Calculated properties

Task: estimate the PET-OMAD-S (machine-learned potential) result for a neutral Si vacancy (site 7 of 8) in SnGe2Si4 (space group Imm2) (28-atom cell, from the pure elements).
Answer: formation energy E_f 1.86 eV

Q: What does rVV10 give for neutral V_Sn (site 1 of 4) in trigonal ordered SnS1.25Te0.75 (space group P3m1) (36-atom cell, from the pure elements)?
A: The formation energy E_f is 3.62 eV.

Q: What does PET-OMat-S (machine-learned potential) give for neutral V_Al in orthorhombic MnAlSi (space group Pnma) (24-atom cell, from the pure elements)?
A: The formation energy E_f is 2.03 eV.

Q: What does r2SCAN meta-GGA give for neutral V_Ca in orthorhombic Na3Ca2BiO6 (space group Fddd) (24-atom cell, from the pure elements)?
A: The formation energy E_f is 9.91 eV.

Q: What does MACE-MPA-0 (machine-learned potential) give for neutral V_O in trigonal MgH6Cu3O6Cl2 (space group P-3m1) (36-atom cell, from the pure elements)?
A: The formation energy E_f is 3.27 eV.

Q: What does GGA-PBEsol give for neutral Y_i in tetragonal CaY3Ag4 (space group P4/mmm) (32-atom cell, from the pure elements)?
A: The formation energy E_f is 3.13 eV.

Task: estimate the r2SCAN+rVV10 result for neutral V_N (next to 3 Ga and 1 In) in trigonal In2Ga4N5As (space group P3) (36-atom cell, from the pure elements).
Answer: formation energy E_f 3.38 eV

Q: What does DFT-LDA give for neutral W_Se (site 3 of 6) in a sheet of PdZrWSe6 (27-atom cell, from the pure elements) (remark: doubtful: it includes the strain energy of another functional's geometry)?
A: The formation energy E_f is 3.08 eV.

Task: estimate the HSE06 hybrid DFT result for a neutral N vacancy (next to 2 Hf and 3 Zr) in Hf4Zr3N8 (space group C2/m) (30-atom cell, from the pure elements) (remark: doubtful: it includes the strain energy of another functional's geometry).
Answer: formation energy E_f 3.50 eV

Task: estimate the optB88-vdW result for neutral Ca_i in tetragonal ordered CaAu2In0.5Al1.5 (space group P-4m2) (30-atom cell, from the pure elements) (remark: doubtful: it includes the strain energy of another functional's geometry).
Answer: formation energy E_f 1.71 eV

Q: What does r2SCAN+SOC give for a neutral Si-on-Au antisite in SrAuSi (space group P63/mmc) (24-atom cell, from the pure elements) (remark: doubtful: it includes the strain energy of another functional's geometry)?
A: The formation energy E_f is 0.02 eV.

Task: estimate the GGA-PBEsol result for a neutral Cs vacancy in CsMgBr3 (space group P63/mmc) (30-atom cell, from the pure elements).
Answer: formation energy E_f 5.00 eV

Q: What does HSE06 hybrid DFT give for a neutral O interstitial in ZnMnAsO (space group P4/nmm) (32-atom cell, from the pure elements) (remark: doubtful: it includes the strain energy of another functional's geometry)?
A: The formation energy E_f is 0.44 eV.

Task: estimate the r2SCAN+rVV10 result for a neutral Zr-on-Ba antisite (site 2 of 2) in Ba3ZrTi2O9 (space group P-3m1) (30-atom cell, from the pure elements) (remark: doubtful: it includes the strain energy of another functional's geometry).
Answer: formation energy E_f 4.65 eV

Q: What does HSE06 hybrid DFT give for a neutral H interstitial in K2MgC2O6 (space group R-3m) (33-atom cell, from the pure elements) (remark: doubtful: it includes the strain energy of another functional's geometry)?
A: The formation energy E_f is 2.86 eV.

Q: What does optB88-vdW give for neutral V_Sn in tetragonal BaAu2SnSb (space group I-4m2) (25-atom cell, from the pure elements) (remark: doubtful: it includes the strain energy of another functional's geometry)?
A: The formation energy E_f is 0.18 eV.

Task: estimate the r2SCAN meta-GGA result for neutral Pd_Bi in orthorhombic CaPd3Bi (space group Imma) (30-atom cell, from the pure elements).
Answer: formation energy E_f 0.59 eV

Q: What does PET-OMat-S+D3(BJ) (machine-learned potential) give for neutral V_Cd (site 1 of 4) in monoclinic Cd2ZnSSe2 (space group Pm) (48-atom cell, from the pure elements)?
A: The formation energy E_f is 2.57 eV.

Task: estimate the PET-OMat-S (machine-learned potential) result for neutral V_Pt (site 2 of 4) in tetragonal NbPt9Zn2 (space group P4/mmm) (24-atom cell, from the pure elements).
Answer: formation energy E_f 1.10 eV

Q: What does r2SCAN meta-GGA give for neutral V_N (next to 1 In, 1 Sc and 4 Y) in orthorhombic ordered YSc0.5In0.5N2 (space group Cmmm) (32-atom cell, from the pure elements)?
A: The formation energy E_f is 3.53 eV.

Task: estimate the GGA-PBEsol result for neutral V_Sn in monoclinic Tl2Sn2S3 (space group C2/c) (28-atom cell, from the pure elements).
Answer: formation energy E_f 1.46 eV

Task: estimate the MACE-MPA-0 (machine-learned potential) result for neutral Cu_Pt in tetragonal RhPt2Cu5 (space group I4/mmm) (32-atom cell, from the pure elements).
Answer: formation energy E_f 0.28 eV

Task: estimate the GGA-PBEsol result for neutral Ge_i in monoclinic ordered Sn0.125Ge0.8125Si0.0625 (space group Cm) (32-atom cell, from the pure elements) (remark: doubtful: it relaxed to a cell whose proportions differ from the given one's by over 8%).
Answer: formation energy E_f 2.56 eV

Q: What does vdW-DF2 give for neutral V_Au in hexagonal AuCu2Sn3 (space group P63/mmc) (36-atom cell, from the pure elements) (remark: doubtful: it includes the strain energy of another functional's geometry)?
A: The formation energy E_f is -0.66 eV.